## gaseous Al(MeCp)⁺, doublet, cation of: (methylcyclopentadienyl)aluminium
ωB97X-D3(BJ) results
shortest centre–ligand Al–C bond distance: 2.127 Å
maximum Al–C distance (central atom to ligand): 2.156 Å

## gaseous AlMe2Ph⁺, doublet, cation of: dimethyl(phenyl)aluminium
ωB97X-D3(BJ) results
shortest centre–ligand Al–C bond distance: 1.925 Å
maximum Al–C distance (central atom to ligand): 2.093 Å
narrowest C–Al–C angle: 111 degrees
maximum C–Al–C valence angle: 138 degrees

## gaseous AlMe2(nBu)⁻, doublet, anion of: butyldimethylaluminium
ωB97X-D3(BJ) results
remark: the ion is at best metastable
shortest centre–ligand Al–C bond distance: 2.013 Å
maximum Al–C distance (central atom to ligand): 2.019 Å
narrowest C–Al–C angle: 110 degrees
maximum C–Al–C valence angle: 111 degrees

## gaseous AlMe2(CF3)⁻, doublet, anion of: dimethyl(trifluoromethyl)aluminium
ωB97X-D3(BJ) results
shortest centre–ligand Al–C bond distance: 2.004 Å
maximum Al–C distance (central atom to ligand): 2.085 Å
narrowest C–Al–C angle: 105 degrees
maximum C–Al–C valence angle: 113 degrees

## gaseous AlCpCl, name: chloro(cyclopentadienyl)aluminium
ωB97X-D3(BJ) results
shortest centre–ligand Al–C bond distance: 2.195 Å
maximum Al–C distance (central atom to ligand): 2.365 Å
Al–Cl distance: 2.161 Å
angle at Al between Cl and the center of the Cp ring: 132 degrees

## gaseous AlCpCl⁻, singlet, rearranged, anion of: chloro(cyclopentadienyl)aluminium
ωB97X-D3(BJ) results
smallest Al–C separation: 2.500 Å
Al–Cl distance: 2.331 Å

## gaseous [AlMe2(vinyl)]2
PBE0-D3(BJ) results
smallest Al-C interatomic distance, central atom to ligand: 1.961 Å
longest Al–C distance from central atom to ligand: 2.124 Å
intrinsic atomic orbital (IAO) charge of the central Al atom: 1.04 e
q(Al) of the central atom from Bader analysis: 2.33 e
r(M···M) between the two central atoms: 2.644 Å

## gaseous Al(allyl)3⁻, doublet, rearranged, anion of: tris(allyl)aluminium
ωB97X-D3(BJ) results
smallest Al–C separation: 2.019 Å

## gaseous Al(C5Me5)Me, name: methyl(pentamethylcyclopentadienyl)aluminium
ωB97X-D3(BJ) results
shortest centre–ligand Al–C bond distance: 2.000 Å
maximum Al–C distance (central atom to ligand): 2.334 Å
C-Al-C5Me5 angle: 129 degrees